{"compound": "bare Ru(0001) surface", "system": "reaction [C4H9S]* + AlMe3 → Me* + [C4H9S]AlMe2* (AlMe3 = trimethylaluminium) at a full inhibitor layer of butanethiol (bound by BuSH → C4H9S* + ½ H2; 5.7 per nm²), less one molecule per cell,, cell footprint 1.57 nm², gas pressure set to 10 Pa", "method": "transition-state theory on rev-vdW-DF2//r2SCAN+rVV10", "remark": "not checked against measurements; from a constrained structure, not a true saddle; the product can fall back, so it assumes a further step that takes 1 s; the separated products may be too high; the top may be a constrained point on the way into the layer; with estimated vibrations", "log10 of net reaction events per site per second at 150 °C, disregarding competing reactions": -4.9, "log10 of net reaction events per site per second at 250 °C, disregarding competing reactions": -6.7, "log10 of net reaction events per site per second at 350 °C, disregarding competing reactions": -7.9}
{"compound": "substitutional Br at the Al site 4.2 Å below the Al/Ru-terminated RuAl(110) surface", "method": "rev-vdW-DF2", "remark": "this method missed its lab check on pure metals", "Br-for-Al substitutional energy with μ(Br) = E(HBr, gas) − ½E(H₂, gas) and μ(Al) = E(solid Al) per atom [eV]": 4.27}
{"compound": "aqueous conversion of [Fe(OH)3(H2O)3] (distorted octahedral, sextet) to [Fe(OH)3(H2O)2] (trigonal bipyramidal, sextet)", "system": "reaction balanced with liquid water", "method": "LC-ωPBE-D3(BJ)/SMD//B3LYP-D4 with no outer waters", "remark": "not checked against measurements", "change in standard Gibbs free energy at 25 °C [kJ/mol]": -18.0}
{"compound": "CHC adsorbed on Co/Si-terminated CoSi2(110)", "method": "rev-vdW-DF2", "nearest surface Si distance from adsorbate C [Å]": 1.80, "nearest surface Co distance from adsorbate C [Å]": 1.91, "d(C–C) in the adsorbate [Å]": 1.34, "r(C–H) within the adsorbate [Å]": 1.10}
{"compound": "MoSe₂ (2H polytype, P63/mmc) containing 5.0×10²⁰ Br atoms per cm³ on 1.56% of its Se lattice sites", "system": "bulk layered material, ordered neutral dopants, lattice constants fixed at pristine r2SCAN+rVV10 values, SOC neglected", "method": "r2SCAN on r2SCAN+rVV10 geometries", "remark": "the same calculation in HSE06 missed its lab check; the mass is rough, as the band is strongly mixed; the sampled k-points may miss some valleys", "optical (conductivity) effective mass of electrons [m₀]": 0.746, "plasma energy E_p without background dielectric screening [eV]": 0.966}
{"compound": "Sr in place of Hf at the 180° domain wall on (010) in polar orthorhombic (Pca21) HfO2", "system": "with the tetragonal pattern reversed and the polar layers in register, which is locally Pbca, charge -2, defect at (0, 0, 0) of the non-polar parent's cell, one defect per 106 Å² of wall, wall moving with oxygen crossing the cation plane", "method": "r2SCAN+rVV10", "remark": "not checked against measurements", "ΔE‡ for motion of the undefected domain wall, same area of wall [eV]": 1.570}
{"compound": "amorphous In-Ga-Zn oxide (In:Ga:Zn = 3:2:1)", "system": "O atom (bonded to 1 In, 2 Ga and 1 Zn; 2.38 Å from the defect) at an O vacancy holding one H (charge -1; as H on metal; the missing O was bonded to 2 In and 2 Ga; nearest metals Ga at 2.0 Å, In at 2.1 Å, In at 2.2 Å, Ga at 2.2 Å and In at 3.5 Å)", "method": "LAK on r2SCAN geometries", "remark": "such values missed their lab check; a learned potential made the glass; metals trap two of the electrons, and in HSE06 such forms are almost never as stable as charge +1; the sign means little, as η is near 1", "nuclear quadrupole coupling constant C_Q of ¹⁷O [MHz]": -2.18}
{"compound": "Ni substituting for Al at the Σ3 (111)[1-10] symmetric tilt grain boundary in RhAl with the CsCl structure", "system": "solute coverage of one atom per 0.61 nm²", "method": "PBEsol", "remark": "not checked against measurements", "min E_seg vs. substitutional solute in bulk RhAl (E_seg < 0: segregation favored) [eV]": -0.28}
{"compound": "gaseous Ni(cyclo[C(CH2CH2)CHCHCHCH])(EtCp)", "method": "ωB97X-D3(BJ)", "molecular dipole moment [D]": 2.03}
{"compound": "rhombohedral Sb₂Te₃", "space_group": "R-3m", "system": "mode I cleavage on (0001), tetradymite structure, cut between atomic planes 2.98 Å apart, with Te outermost on both sides", "method": "r2SCAN+rVV10", "elastic stiffness C′_33 (x′_3 along the plane normal) [GPa]": 33}
{"compound": "SiClI adsorbed on Si-terminated ZrSi2(021) (axes c < a < b)", "method": "rev-vdW-DF2", "q_Bader(ads) [e]": -0.27, "ΔΦ upon adsorption (1 adsorbate per 0.92 nm²) [eV]": 0.08, "highest adsorbate normal-mode frequency (harmonic approximation) [1/cm]": 481}
{"compound": "Sb_5/β-Mo₂N(001) (bare surface)", "system": "most favorable lying-down configuration", "method": "PBEsol", "minimum intra-cluster Sb-Sb bond length [Å]": 3.33, "nearest-neighbour distance to surface N [Å]": 2.36, "cluster charge by Bader (QTAIM) partitioning [e]": -0.50, "Hirshfeld-partitioned net spin moment on the supported cluster [μ_B]": 0.0, "adhesion energy of the cluster to the support, without cluster relaxation energy (positive = attractive) [eV]": 15.89}